Simulation summary

According to HSE06, on the structure from r2SCAN, NaIn(SeO3)2 (Pnma, orthorhombic) has an electronic permittivity in HSE06 of 3.08.

According to HSE06, on the structure from r2SCAN, K2Pb2Si2O7 (P-3m1) has an electronic permittivity in HSE06 of 3.27.

When KNbO3 (Amm2) is measured, the electronic permittivity is 4.69. At the HSE06, on the structure from r2SCAN level, rhombohedral KNbO3 (R3m) shows an electronic permittivity in HSE06 of 4.52.

At the HSE06, on the structure from r2SCAN+rVV10 level, alpha-quartz BeF2 shows an electronic permittivity in HSE06 of 1.80.

According to HSE06, on the structure from r2SCAN, NaBaLuF6 (P312) has an electronic permittivity in HSE06 of 1.96.

At the HSE06, on the structure from r2SCAN+rVV10 level, AsP (C2/m, monoclinic) shows an electronic permittivity in HSE06 of 12.29.

At the HSE06, on the structure from r2SCAN+rVV10 level, Ba2PtTe (Fm-3m, cubic) shows an electronic permittivity in HSE06 of 10.96.

According to HSE06, on the structure from r2SCAN, Na4CaP6O18 (C2/c) has an electronic permittivity in HSE06 of 2.31.